Calculated properties

Formula & Symmetry & Functional & net magnetic moment μ [μB per atom] \\
\hline
Al5GeSb4 & I-4 & r2SCAN+rVV10 & 0.00 \\
Cu2InGaO4 & R-3m & HSE06 & 0.00 \\
Ge2PoI2 & R-3m & HSE06+D3 & 0.00 \\
RbTl2BSe3 & P213 & r2SCAN+rVV10 & 0.00 \\
HgZn3O4 & I-4m2 & r2SCAN+rVV10 & 0.00 \\
RbBa2LuS4 & Cmmm & r2SCAN+rVV10 & 0.00 \\
Sr2ZnP2 & Pmmn & HSE06 & 0.00 \\
CsAgHg3O4 & P-42m & r2SCAN & 0.00 \\
La2Al3Ge4 & Cmce & r2SCAN & 0.00 \\
CsKO & C2/m & vdW-DF3-opt2 & 0.00 \\
CdTc2O8 (cadmium pertechnetate) & P-3m1 & r2SCAN & 0.00 \\
LiBaSb & Pnma & HSE06+D3 & 0.00 \\
LiNbAl2 & I4/mmm & r2SCAN & 0.39 \\
BaSn5 & P6/mmm & PBEsol & 0.00 \\
Sr2CuO2Cl2 (strontium copper oxychloride) & I4/mmm & rev-vdW-DF2 & 0.00 \\
PtCu & P63/mmc & r2SCAN & 0.00 \\
Sr3TeO6 (strontium orthotellurate) & P21/c & r2SCAN & 0.00 \\
LiPdCd2 & Fm-3m & r2SCAN & 0.00 \\
SrAu2Ga5 & P4mm & r2SCAN+rVV10 & 0.00 \\
LaVN3 & P1 & r2SCAN & 0.00 \\
Sr4Pb4TeBr14 & Imm2 & HSE06+D3 & 0.00 \\
ZrTe5 (zirconium pentatelluride) & Cmcm & r2SCAN+rVV10 & 0.00 \\
MnP-type WP & Pnma & r2SCAN & 0.00 \\
ScZr2Se4 & Cmmm & r2SCAN & 0.00 \\